crystal  space group  system  observed  functional  remark  result
orthorhombic Nb<sub>2</sub>O<sub>9</sub>Pb<sub>3</sub>Zr  Cmm2, orthorhombic  -  -  DFT-PBE  -  calculated band gap 0.00 eV
tetragonal ordered GeS<sub>0.4</sub>Te<sub>0.6</sub>  I4/mmm, tetragonal  -  -  PET-MAD-S 1.6 (machine-learned potential)  without LO-TO splitting  highest optical phonon frequency at Γ 221 1/cm
NiAuMg2  P4/mmm  +1% biaxial strain in the (110) plane  -  DFT-PBE  -  strain perpendicular to the (110) plane -1.573 %
cubic perovskite caesium cadmium fluoride  -  -  -  DFT-PBEsol  -  calculated band gap 3.19 eV
zinc blende beryllium monosulfide  F-43m, cubic  -0.75% uniaxial strain parallel to [001]  -  DFT-r2SCAN  -  calculated direct gap E<sub>g</sub>,dir 6.217 eV
Ta3Nb2C5  R-3m  -  -  PET-OMat-S (machine-learned potential)  -  B<sub>0</sub> 304 GPa
ordered Sn<sub>0.5</sub>Ge<sub>0.5</sub>Se<sub>0.25</sub>Te<sub>0.75</sub>  -  sheet, biaxial in-plane strain ε = -0.8%  -  rev-vdW-DF2  doubtful: the gap is so narrow that the bands may be inverted  electron effective mass 0.14 m_0
fcc Fe  Fm-3m  -  C11 = 154 GPa (γ (fcc), single crystal, 1428 K, adiabatic, approximate), C12 = 122 GPa (fcc, 1428 K), C44 = 77 GPa (fcc, 1428 K)  DFT-PBE  doubtful: the cell is unstable against strain in DFT  elastic constant C<sub>11</sub> 51.80 GPa; elastic constant C<sub>12</sub> 234.4 GPa; elastic constant C<sub>44</sub> 2.68 GPa